| crystal | symmetry | case | theory | r$_{min}$(K–O), charge state q = +1 [Å] | r$_{min}$(K–O), charge state q = 0 [Å] |
|---|---|---|---|---|---|
| B-Nb2O5 | C2/c | interstitial K | HSE06 | 2.25 | 2.25 |